DFT results

## BaScCr2O8 (space group P-3m1)
r2SCAN+U results
real permittivity ε′ at 633 nm: 4.6
ε″(633 nm): 0.10

## Pd2AgSb2 (space group C2/m)
r²SCAN results
volume-normalized absorption cross section of a small nanosphere in water (400–700 nm): 22 μm²/μm³
volume-normalized absorption cross section of a small nanosphere in water (700–1350 nm): 4.0 μm²/μm³

## Y2RuSn2 (space group C2/m)
r²SCAN results
formation enthalpy: -0.70 eV/atom

## HgAu2Cl8 (space group C2/c)
r2SCAN+rVV10 results
distance to the convex hull: 0.0 meV per atom
cohesive energy: 2.29 eV/atom
volumetric mass density: 5.02 g/cc
formation energy E_f calculated with spin–orbit coupling (SOC): -0.582 eV/atom